Computed values

formula	method	remark	upper bound on log10(k∞/cm³ molecule⁻¹ s⁻¹) at 100 °C	upper bound on log10(k∞/cm³ molecule⁻¹ s⁻¹) at 200 °C	upper bound on log10(k∞/cm³ molecule⁻¹ s⁻¹) at 300 °C	upper bound on log10(k∞/cm³ molecule⁻¹ s⁻¹) at 400 °C
gas-phase reaction ScBr2I + HI → ScBrI2 + HBr	collision-limit rate theory on CCSD(T)//ωB97X-D3(BJ)	the same calculation in ωB97M-V missed its lab check on rates; no saddle was found, and the real rate may be far lower	-11.2	-10.8	-10.6	-10.4
AlF3 + Ga(CH3)3 → Al(CH3)F2 + Ga(CH3)2F (gas-phase ligand exchange)	collision-limit rate theory on CCSD(T)//ωB97X-D3(BJ)	not checked against measurements; no saddle was found, and the real rate may be far lower; the pair may be trapped as a complex	-14.6	-13.2	-12.3	-11.7